F* on clean Re(0001), areal density of adsorbates: 0.95 nm⁻²; vdW-DF2; min. d(F–Re), adsorbate F to surface Re 2.29 angstrom